{"formula": "Hg3SeTe2", "sg": "I-4m2", "case": "As substituting for Se, 1 in 5", "xc": "PBE0", "largest spin moment on one atom [μB]": 0.174}
{"formula": "Ge8S4Te3Se", "sg": "Cm", "xc": "rev-vdW-DF2", "density [g/cm³]": 5.023, "mean distance to the nearest neighbour [Å]": 2.548, "lattice constant a [Å]": 8.994, "lattice constant b [Å]": 7.823, "lattice constant c [Å]": 11.00, "β of the conventional cell [°]": 90.09}
{"formula": "(010) Ta2O5 surface", "sg": "Cmmm", "case": "6.6 Å film", "xc": "vdW-DF2", "electron affinity [eV]": 3.90, "experiment": "Ta2O5 (phase not stated): electron affinity = 3.3 eV"}
{"formula": "A15 Nb3Al", "sg": "Pm-3n", "xc": "r2SCAN", "density of states within about 0.4 eV of the Fermi level [states/eV per atom]": 1.188}
{"formula": "CuPt-ordered InAlP2", "case": "Ge(P) center (next to 1 Al and 3 In), under -2.4% of biaxial strain in the (0001) plane ({111} on the underlying cubic axes), 25% Ge", "xc": "PBEsol", "calculated gap between filled and empty levels [eV]": 0.000}
{"formula": "In4SeS3", "sg": "Pm", "case": "N(Se) center, 1 in 4", "xc": "r²SCAN+D3(BJ)-ATM", "calculated widest gap near the Fermi level [eV]": 1.225, "calculated gap between filled and empty levels [eV]": 0.000}
{"formula": "LiMnNbO4", "sg": "P4_322", "xc": "r2SCAN", "remark": "doubtful: it includes the strain energy of another functional's geometry", "formation energy [eV per atom]": -2.48}
{"formula": "Li2ScBiS4", "sg": "C2/m", "xc": "vdW-DF", "volume [Å³ per atom]": 21.0}
{"formula": "Sc2AlInO6", "sg": "R3", "xc": "MACE-MPA-0 (machine-learned potential)", "transverse speed of sound in a polycrystal [km/s]": 4.153, "elastic Debye temperature [K]": 613.5}
{"formula": "Ga8Se5S3", "case": "neutral V(S) center (site 1 of 3) in a sheet, 32-atom cell", "xc": "HSE06@PBE", "electron affinity [eV]": 4.74}
{"formula": "thortveitite-type Y2Si2O7", "case": "neutral V(Si) center, 33-atom cell, from the pure elements", "xc": "r²SCAN+D3(BJ)-ATM", "formation energy [eV]": 16.11}
{"formula": "ZrTi4N5", "sg": "R-3m", "case": "O(N) center (site 1 of 3), 1 in 20", "xc": "PBEsol", "substitution energy [eV]": -1.58}